First-principles data

r2SCAN gives P incorporated on the O sublattice in ilmenite-type NbLiO3 [#148] (substitution level 1/24) a cell length a of 5.268 angstrom, a cell parameter along the c axis of 15.10 angstrom, an average distance from the impurity site to the 4 nearest atoms of 2.583 angstrom and a ΔV/V (per-atom volumes) of 6.941 %.
HSE06 predicts that BaN3Cl [P21/m] has a cell length a of 4.531 angstrom, a unit-cell edge length b of 5.605 angstrom and a cell parameter along the c axis of 7.914 angstrom.